Computed values

HSE06 predicts that orthorhombic GaCsTe2 in Ama2, No. 40 has a ΔE_f of -0.8 eV/atom. PET-OMat-S (machine-learned potential) predicts that Ti2MoGa2 in P4/mbm has a ΔE_f of -0.3 eV/atom. LDA gives orthorhombic Ga3B2As5 in Imm2, No. 44 (remark: doubtful: it includes the strain energy of another functional's geometry) a ΔE_f of -0.1 eV/atom. PET-OMAD-S (machine-learned potential) predicts that orthorhombic SnSi4C3Ge2 in Imm2, No. 44 (remark: doubtful: it includes the strain energy of another functional's geometry) has a ΔE_f of 0.2 eV/atom. RPA@r2SCAN predicts that trigonal MoHfSi3C5 in P3m1, No. 156 has a ΔE_f of 0.0 eV/atom. SevenNet-0 (machine-learned potential) gives TiTaMn4 in F-43m a ΔE_f of -0.3 eV/atom. PBEsol gives monoclinic AlTl2F6 in C2/m, No. 12 a ΔE_f of -2.5 eV/atom. r2SCAN gives Hf3Pd4Si4 in Immm a ΔE_f of -0.9 eV/atom. PBEsol gives CdZn3S2Te2 in R3m a ΔE_f of -0.5 eV/atom. revTPSS gives Ta6PdPt in Pm-3 a ΔE_f of -0.3 eV/atom. r2SCAN predicts that trigonal Bi2UO6 in P-3m1, No. 164 has a ΔE_f of -2.2 eV/atom. HSE06 predicts that triclinic CrZr2HfC4 in P-1, No. 2 (P-1 atomic arrangement) (remark: doubtful: it includes the strain energy of another functional's geometry) has a ΔE_f of -0.6 eV/atom. PET-OMat-S (machine-learned potential) gives tetragonal Mo4NbAl3 in P4/mmm, No. 123 a ΔE_f of 0.0 eV/atom. r2SCAN predicts that tetragonal Al2Au5Ca2 in P4/mmm, No. 123 has a ΔE_f of -0.6 eV/atom. HSE06 predicts that CdMnGe in P4/nmm has a ΔE_f of 0.0 eV/atom. optPBE-vdW predicts that alpha-CO has a ΔE_f of -0.5 eV/atom. GAM predicts that rhombohedral CdMo2C in R3m, No. 160 has a ΔE_f of 0.3 eV/atom. HSE06 predicts that orthorhombic AgK3H4 in Imm2, No. 44 has a ΔE_f of -0.1 eV/atom. MACE-MPA-0 (machine-learned potential) gives AuPdNiGa in Pmmm a ΔE_f of -0.3 eV/atom. r2SCAN gives Ni7GeAs2 in I4/mmm a ΔE_f of -0.2 eV/atom. r2SCAN predicts that Ta3Nb2MoC6 in P3m1 has a ΔE_f of -0.6 eV/atom. WC predicts that tetragonal Hf3GeO8 in I-42m, No. 121 (remark: doubtful: it includes the strain energy of another functional's geometry) has a ΔE_f of -3.2 eV/atom. PBEsol gives MgIn2Se4 in I-4 a ΔE_f of -0.7 eV/atom. PET-OMAD-S (machine-learned potential) predicts that tetragonal ordered Mg0.25Zn0.75Pt in I4/mmm, No. 139 has a ΔE_f of -0.6 eV/atom.